When Cu$_2$In$_2$SSe$_3$(001) surface (C2) (Se-terminated, with In beneath, from the bulk band edges) is calculated with HSE06, the E$_{vac}$ − E$_{VBM}$ is 5.7 eV. When CoGaLa$_3$S$_7$(10$\bar{1}$0) surface (P6$_3$) (terminated by half a plane of Co, with S, S, LaS, LaS, GaS, La, S, S, S, S, La, GaS, LaS, LaS, S, S and 2 Co beneath, from the bulk band edges) is calculated with HSE06, the CBM depth below vacuum is 3.3 eV. We ran r2SCAN+rVV10 on AgTeTl(100) surface (Pnma) (Tl-terminated, with Ag beneath) and found that its calculated band gap at the surface is 0.84 eV. When interstitial Se in YCuSe2 (C2/m) is calculated with r2SCAN with HSE06 band edges (remark: further charges may be stable), the 300 K emission peak width (FWHM) for capture of a VBM hole by the -1 charge state is 0.48 eV. When a dilute Si solute in Ti4CN3 (Pm-3m) is calculated with r2SCAN (remark: it replaces Ti; with a chemical potential of -2.13 eV for the replaced atom), the enthalpy of dissolution of the solute from its elemental form is 1.75 eV. When Cl on the Se site in InSe$_3$ (P1) (site 1a at 0.56 0.9 0.86) is calculated with HSE06, the transition level (+1/-1) above E$_v$ is 1.07 eV and the transition level (+1/-1) below E$_c$ is 0.34 eV. When BFe$_2$(111) surface (Fddd) (Fe-terminated, with 2 Fe beneath) is calculated with r2SCAN, the Fe surface-atom displacement along the outward normal, referenced to the slab center is -0.18 Å. When a Ho vacancy in monoclinic Ho₂Si₄CN₆ (P2₁/c) (Wyckoff site 4e at 0.17, 0.07, 0.91, growth conditions giving the lowest defect formation energy) is calculated with r2SCAN with HSE06 band edges, the formation energy E$_f$ of the defect with charge +2 for a Fermi level at the top of the valence band is 6.26 eV, the formation energy E$_f$ of the defect with charge -2 for a Fermi level at the top of the valence band is 9.01 eV and the formation energy E$_f$ of the defect with charge -3 for a Fermi level at the top of the valence band is 10.82 eV. We ran r2SCAN+U+rVV10 on Br$_9$Cr$_2$Cs$_3$(10$\bar{1}$0) surface (P6$_3$/mmc) (terminated by half a plane of Cs, with Br beneath) and found that its Cs surface-atom displacement along the outward normal, referenced to the slab center is -0.13 Å. We ran PBE0 on Ca on the Hf site paired with In on the Hf site in baddeleyite-type HfO$_2$ (remark: the host may rearrange around Ca_Hf–In_Hf(0); the host may rearrange around Ca_Hf(0)) and found that its E$_{bind}$ (($\mathrm{Ca_{Hf}}$-$\mathrm{In_{Hf}}$)$^{0}$ from $\mathrm{Ca_{Hf}}^{0}$ + $\mathrm{In_{Hf}}^{0}$, positive if bound) is 0.91 eV. When CoIr(001) surface (I4$_1$/amd) (CoIr-terminated, with CoIr beneath) is calculated with r2SCAN, the sphere-integrated magnetisation of the outermost cobalt atoms is 2.13 μ_B. When COTi$_2$(10$\bar{1}$1) surface (R3m) (Ti-terminated, with O beneath) is calculated with r2SCAN, the work function is 3.2 eV. We ran r2SCAN with HSE06 band edges on a N-on-Al antisite in 4H-AlN (P6$_3$mc) (site 2a at 0 0 0) (remark: further charges may be stable) and found that its 300 K emission peak width (FWHM) for capture of a VBM hole by the -1 charge state is 0.62 eV. We ran r2SCAN+rVV10 with HSE06 band edges on Li on Hg's site in HgCd3Se4 (P-43m) and found that its acceptor ionization energy (0/-1) is 0.05 eV and its acceptor level (0/-1) below E$_c$ is 1.02 eV. We ran DD-RSH-CAM on Pt on the Ga site in beta-Ga$_2$O$_3$ (C2/m) (site 4i at 0.34 0 0.19) (remark: further charges may be stable) and found that its ZPL (h⁺ capture at q = 0) is 4.28 eV, its reorganization energy for hole capture by the q = 0 defect is 1.66 eV, its average phonon energy for hole capture in charge state 0 is 59 meV, its S (Huang–Rhys, lower bound) for h⁺ capture at q = 0 is 28.0, its crossing-point barrier for nonradiative multiphonon hole capture by the center in charge state 0 is 1.03 eV and its PL peak position for radiative hole capture by the 0 charge state is 2.62 eV. We ran r2SCAN+rVV10 with HSE06 band edges on an As-on-Al antisite in ordered AlSb$_{0.5}$As$_{0.5}$ (I$\bar{4}$2d) and found that its 0–0 transition energy for electron capture starting from charge state +1 is 1.09 eV, its Franck–Condon shift for electron capture at charge +1 is 0.15 eV, its mean phonon energy of the q → q − 1 electron-capture transition with q = +1 is 29 meV, its lower bound on the HR factor for electron capture at charge +1 is 5.2, its classical barrier height E$_b$ for radiationless electron capture at defect charge +1 is 1.46 eV and its peak emission energy E$_{em}$ for electron capture at charge +1 (if radiative) is 0.94 eV. We ran r2SCAN with HSE06 band edges on a missing O atom in Ba$_2$LaO$_6$Ta (P2$_1$/c) (site 4e at 0.2 0.0 0.27) (remark: further charges may be stable) and found that its 300 K emission peak width (FWHM) for capture of a VBM hole by the +1 charge state is 0.59 eV. When Y on Zr's site in HfZrO4 (P21) is calculated with DD-RSH-CAM (remark: further charges may be stable), the transition level (+1/-1) above E$_v$ is 1.48 eV and the transition level (+1/-1) below E$_c$ is 5.26 eV. When the (10-11) surface of RbTmS2 (R-3m) (ending in half a plane of Rb over S) is calculated with r2SCAN+rVV10, the Rb surface-atom displacement along the outward normal, referenced to the slab center is 0.30 Å. We ran r2SCAN on BiCuPdS$_3$(100) surface (P2$_1$2$_1$2$_1$) (Bi-terminated, with Cu, half a plane of S, Bi, 2 Pd, Cu and 6 S beneath, from the bulk band edges) and found that its E$_{vac}$ − E$_{VBM}$ is 3.7 eV. We ran HSE06 on Ru on the Ti site in rhombohedral BaO$_3$Ti (R3m) and found that its 0–0 transition energy for electron capture starting from charge state +1 is 2.23 eV, its Franck–Condon shift for electron capture at charge +1 is 0.87 eV, its mean phonon energy of the q → q − 1 electron-capture transition with q = +1 is 72 meV, its lower bound on the HR factor for electron capture at charge +1 is 12.2, its classical barrier height E$_b$ for radiationless electron capture at defect charge +1 is 0.53 eV and its peak emission energy E$_{em}$ for electron capture at charge +1 (if radiative) is 1.36 eV. When Mg on the Ga site in ordered Ga$_{0.5}$Al$_{1.5}$O$_3$ (R$\bar{3}$) is calculated with r2SCAN with HSE06 band edges (remark: further charges may be stable), the acceptor ionization energy (0/-1) is 1.56 eV and the acceptor level (0/-1) below E$_c$ is 5.32 eV. We ran HSE06 on Cl$_4$K$_2$Pd(110) surface (P4/mmm) (terminated by half a plane of K, with Cl beneath, from the bulk band edges) and found that its E$_{vac}$ − E$_{VBM}$ is 5.8 eV. We ran r2SCAN with HSE06 band edges on a W interstitial in diamond (C) and found that its transition level (+2/0) above E$_v$ is 1.05 eV, its transition level (+2/0) below E$_c$ is 4.26 eV, its acceptor ionization energy (0/-1) is 3.82 eV, its acceptor level (0/-1) below E$_c$ is 1.49 eV, its double acceptor level (-1/-2) above E$_v$ is 4.74 eV and its double acceptor level (-1/-2) below E$_c$ is 0.57 eV. We ran r2SCAN on S$_8$Zr$_5$ (R$\bar{3}$m) and found that its volume per atom is 21 Å^3/atom. We ran r2SCAN on Cl migration by the vacancy mechanism in ZnS (F-43m) (zinc-blende, on S's site, paired with a vacancy of S, charge +1) and found that its E$_{mig}$ for 3D diffusion is 2.66 eV. When the (0001) surface of GaVO3 (P63/mmc) (ending in half a plane of GaO over O) is calculated with r2SCAN+U, the Ga surface-atom displacement along the outward normal, referenced to the slab center is -0.06 Å and the O surface-atom displacement along the outward normal, referenced to the slab center is 0.71 Å. We ran r2SCAN+rVV10 on InSb₂S₄F(20-1) (C2/m) (top layer F, then In, from the bulk band edges) and found that its E$_{vac}$ − E$_{VBM}$ is 6.3 eV. We ran r2SCAN+rVV10 on AsSbSnSr$_2$(100) surface (P2$_1$/m) (SnSb-terminated, with Sr beneath) and found that its Sn surface-atom displacement along the outward normal, referenced to the slab center is 0.10 Å and its Sb surface-atom displacement along the outward normal, referenced to the slab center is -0.17 Å. We ran r2SCAN on a small electron polaron in Ca$_2$LaNbO$_6$ (Pc) and found that its trapping energy E$_{trap}$ is 0.62 eV, its E$_c$ − E$_t$ is 1.63 eV, its energy cost of the lattice distortion is 1.01 eV and its hopping barrier is 0.29 eV. When interstitial Mg ($\mathrm{Mg_{i}}$) diffusion in GeMgO$_3$ ilmenite (ion charge: 2, path: the easiest) is calculated with HSE06 on a learned potential's paths, the activation barrier for hopping is 2.31 eV. We ran r2SCAN with HSE06 band edges on an As-on-Al antisite in CuPt-ordered Ga$_{0.5}$Al$_{0.5}$As and found that its number of unpaired electrons (q = +2) is 0.00, its number of unpaired electrons (q = +1) is 1 and its number of unpaired electrons (q = 0) is 0.00.